[HSE06 hybrid DFT] 4H-SiC [P63mc], B on C's site next to Be on Si's site, 4H polytype, charge 0, spin 1/2, on the hexagonal site of Si and the quasi-cubic site of C, about Cs symmetry, nucleus: C with 4 Si at 1.87 to 1.90 Å, 3.12 Å from the atom with the most spin, mean of 2 alike (remark: this charge is never the stable one; probably depends on the cell's size): ¹³C hyperfine A-tensor eigenvalue closest to zero = -1.22 MHz, principal ¹³C hyperfine coupling constant of intermediate magnitude = -1.40 MHz, ¹³C hyperfine principal value Azz (largest in magnitude) = 12.6 MHz, core polarisation term of the ¹³C isotropic HFCC = -5.26 MHz